DFT results

1. Ru<sub>2</sub>Ni<sub>3</sub>Al<sub>5</sub> (Cmmm): PET-OMat-S (machine-learned potential) Hill shear modulus 77.82 GPa, E<sub>Hill</sub> 202.8 GPa, ν (Hill average) 0.303, polycrystalline longitudinal elastic wave velocity v<sub>l</sub> 6.400 km/s, transverse wave speed c<sub>T</sub> in a polycrystalline solid 3.404 km/s, Debye temperature from elastic constants 485.5 K
2. Ta<sub>2</sub>MoO<sub>6</sub> (P4<sub>2</sub>/mnm): PBEsol Hill shear modulus 112.7 GPa, E<sub>Hill</sub> 295.0 GPa, elastic stiffness coefficient c<sub>11</sub> 345.1 GPa, elastic stiffness coefficient c<sub>12</sub> 264.4 GPa, elastic stiffness coefficient c<sub>13</sub> 167.3 GPa, elastic stiffness coefficient c<sub>33</sub> 428.1 GPa
3. Ca<sub>2</sub>Pd<sub>6</sub>Sb (C2/m): PET-MAD-S 1.6 (machine-learned potential) Hill shear modulus 29.83 GPa, E<sub>Hill</sub> 81.58 GPa, ν (Hill average) 0.368, polycrystalline longitudinal elastic wave velocity v<sub>l</sub> 4.193 km/s, transverse wave speed c<sub>T</sub> in a polycrystalline solid 1.918 km/s, Debye temperature from elastic constants 240.7 K
4. Fe<sub>2</sub>Pd<sub>3</sub>Ni<sub>7</sub> (Cmmm): EAM (force field) Hill shear modulus 52.10 GPa, E<sub>Hill</sub> 139.9 GPa, highest Gamma-point phonon wavenumber of the calculated cell 276.0 1/cm, enthalpy of mixing ΔH<sub>mix</sub> from the Cmmm end members Fe<sub>5</sub>Ni<sub>7</sub> and Pd<sub>5</sub>Ni<sub>7</sub> -12.44 meV/atom, ν (Hill average) 0.343, polycrystalline longitudinal elastic wave velocity v<sub>l</sub> 4.775 km/s
5. ScMo<sub>2</sub>In<sub>4</sub> (I4/mmm): MACE-MPA-0 (machine-learned potential) Hill shear modulus 39.10 GPa, E<sub>Hill</sub> 105.2 GPa, elastic stiffness coefficient c<sub>11</sub> 140.0 GPa, elastic stiffness coefficient c<sub>12</sub> 110.0 GPa, elastic stiffness coefficient c<sub>13</sub> 73.55 GPa, elastic stiffness coefficient c<sub>33</sub> 232.0 GPa
6. Ga2MnWO8 (Cmmm, orthorhombic): MACE-MPA-0 (machine-learned potential) Hill shear modulus 84.98 GPa, E<sub>Hill</sub> 217.4 GPa, ν (Hill average) 0.279, polycrystalline longitudinal elastic wave velocity v<sub>l</sub> 6.505 km/s, transverse wave speed c<sub>T</sub> in a polycrystalline solid 3.600 km/s, Debye temperature from elastic constants 542.1 K
7. Hf<sub>2</sub>Zr<sub>3</sub>S<sub>7</sub>Se<sub>3</sub> (Cm): SevenNet-0+D3(BJ) (machine-learned potential) Hill shear modulus 22.86 GPa, E<sub>Hill</sub> 57.76 GPa, ν (Hill average) 0.264
8. Sb<sub>2</sub>SSe<sub>2</sub> (R3m): rVV10 Hill shear modulus 22.94 GPa, E<sub>Hill</sub> 57.72 GPa, elastic stiffness coefficient c<sub>11</sub> 87.37 GPa, elastic stiffness coefficient c<sub>12</sub> 27.96 GPa, elastic stiffness coefficient c<sub>13</sub> 24.72 GPa